AlSb [F-43m], P on Al's site, charge +1, 1 unpaired electron by PBEsol (remark: its small supercell probably lowers the symmetry; from a small supercell, whose images affect the defect strongly) -> separation between the phosphorus atom and each of its 4 nearest antimony atoms 2.67 Å, k_stretch(P–Sb) for the 4 nearest Sb atoms 3.3 eV/Å²